Calculated properties

GGA-PBE run on AgCu2Sb in P3m1, +1.5% uniaxial strain along [11-20], other dimensions held finished: near-Fermi-level density of states (DOS, window half-width ≈ 0.4 eV) = 0.373 states/eV per atom, total energy per atom referenced to zero strain = 1.171 meV per atom, stress along the uniaxial loading direction (positive for tension) = 1.552 GPa
vdW-DF-cx run on ZrNbMo₂ in P2/m, monoclinic (remark: doubtful) finished: mean carrier speed at the Fermi energy = 4.449 10⁵ m/s